Computed values

α-cristobalite SiO2(101) with 4.9 single silanols per nm², etch step (*O)3SnF + HF(g) → (*O)2SnF2···*OH (HF adding across the Sn-O back bond; Sn in place of the reacting Si atom), 1.63 nm² cell
functional: HSE06-D3(BJ)//r²SCAN+rVV10 with a CCSD(T) cluster correction
remark: r2SCAN+rVV10 missed its lab check on barriers
transition-state energy relative to the separated reactants: -0.11 eV
reverse barrier height: 0.57 eV